hexagonal tungsten monocarbide (#187), interstitial Ar (Ar_i), lowest-energy site, Ar kicks out C and occupies its site, Ar coordinated by 6 W and 9 C, host C displaced off-lattice by r2SCAN -> net Bader charge of argon -0.41 e, argon atomic volume V from Bader partitioning 11.8 Å3
HfO2-on-germanium system with (001) substrate orientation, O atom (bonded to 1 P at 1.69 Å, 1 Ge at 1.93 Å and 1 Hf at 2.30 Å; bonded to the added P; 0.1 Å into the amorphous HfO2 from the interface) at a Ge dangling bond (backed by two Ge and one O) with P in place of the Ge (charge 0; 0.3 Å into the Ge from the interface) in a stack by PBEsol ΔSCF on HSE06 geometries (remark: atoms' shifts narrowly missed their lab check; one small model of the interface; includes a wider rearrangement of the stack) -> O 1s core-level shift relative to the same atom in the defect-free structure 0.57 eV, initial-state contribution to the O 1s core-level shift relative to the same atom without the defect 0.60 eV, final-state term of ΔE_B(O 1s) relative to the same atom in the defect-free model -0.03 eV
S-segregated Cu(111)/W(110) coincidence interface, 1.11 nm² of interface per solute atom, supercell with 10:8 surface cells, rotation angle 5.3°, in-plane strains in W of -0.3% and -2.3% by r2SCAN (remark: not checked against measurements; an idealized interface, with no sites tried inside the W; the conductor would break within itself first) -> surface segregation energy E_seg^surf relative to substitution in bulk Cu, solute on the Cu fracture surface (negative if bound) -2.24 eV
TiB2 (P6/mmm), Ir migration by the interstitial mechanism by optB86b-vdW on r2SCAN geometries (remark: not checked against measurements; may not be converged with the cell's size) -> dissolution energy of Ir at the rate-limiting saddle point (reference: bulk iridium) 11.61 eV
SiH(CH3)3 on F/Mo(110) at an F precoverage of 10.7 atoms/nm², periodic surface cell of 1.12 square nanometres by rev-vdW-DF2 (remark: this method missed its lab check on clean surfaces; the layer rearranges into a higher form than its reference, and a lower one may exist; the layer has a lower arrangement that the search missed) -> E_ads (negative if bound) -1.12 eV
amorphous In-Zn oxide (In:Zn = 1:1), O atom (bonded to 1 In and 3 Zn; 3.08 Å from the defect) at interstitial H (charge -1; as a hydroxyl; nearest metals In at 2.6 Å, Zn at 2.6 Å, In at 2.6 Å, In at 2.9 Å and Zn at 2.9 Å) by HSE06 on r2SCAN geometries (remark: such values missed their lab check; a learned potential made the glass; metals trap two of the electrons, and in HSE06 such forms are almost never as stable as charge +1; includes a lasting rearrangement of the glass) -> ¹⁷O quadrupole coupling C_Q (eQV_zz/h) 2.43 MHz
perovskite SrHfO3 with 1 La and 1 Na both substituting for Sr per 8 formula units, lowest-energy configuration found, zero stress, space group Pm, pseudocubic axes with a ≤ b ≤ c by PBEsol on r2SCAN+rVV10 geometries (remark: not checked against measurements) -> average sodium Born charge along a 1.18 e, average Na Born charge Z* parallel to b 1.15 e, avg. Na Born effective charge (BEC, cc component) 1.24 e, average hafnium Born charge along a 5.68 e, average Hf Born charge Z* parallel to b 5.65 e, avg. Hf Born effective charge (BEC, cc component) 5.69 e
MoCl5 adsorbed on GaN(0001) with OH on 3/4 of the top Ga atoms and H2O on the remaining 1/4, adsorbed without dissociation, 0.95/nm² by r2SCAN+rVV10 (remark: the slab has an unscreened polarization field; the surface is metastable, as it has a lower form; at best metastable, as a reacted form is lower in r2SCAN+rVV10; a bond of the surface opens) -> net Bader charge of the adsorbate -0.40 e, vacuum level shift ΔE_vac due to adsorption 1.67 eV, absolute Hirshfeld spin moment of the adsorbate 1.02 μ_B